Computed values

TASK on r2SCAN geometries run on B-doped 3C-SiC (F-43m, 4.5×10²⁰ cm⁻³, 0.926% of Si sites substituted), periodic array of neutral dopants, at the undoped r2SCAN lattice, no spin-orbit coupling (remark: not checked against measurements) finished: EV − EF (undoped host with the same number of holes in jellium) = 0.068 eV
TASK on r2SCAN geometries run on Al-doped Ge (Fd-3m, 3.12 at.% substitutional Al, 1.4×10²¹ cm⁻³), periodic array of neutral dopants, at the undoped r2SCAN lattice, no spin-orbit coupling, conduction band edge taken at L (remark: not checked against measurements) finished: Fermi level position below the valence band maximum = 0.517 eV, CBM position above EF = 1.306 eV